| crystal | space group | system | method | remark | result |
|---|---|---|---|---|---|
| Sb2SSeTe | Pm, #6 | free-standing 2D crystal, 3 layers | r2SCAN+D3(BJ) | doubtful | ionization potential 4.55 eV |
| ordered Sn0.5Ge0.5Sb2Te4 | - | free-standing 2D crystal | DFT (PBE) | doubtful: it includes the strain energy of another functional's geometry | E_f -0.12 eV per atom |
| ordered Ge0.4Si0.6 | Cm, #8 | neutral missing Si atom (v_Si) (site 3 of 6), 30-atom cell, Si-rich | rSCAN | doubtful: it includes the strain energy of another functional's geometry | formation energy E_f 3.98 eV |
| Al6P2NAs3 | P31m, #157 | - | MACE-MPA-0 (machine-learned potential) | - | bulk modulus 86 GPa |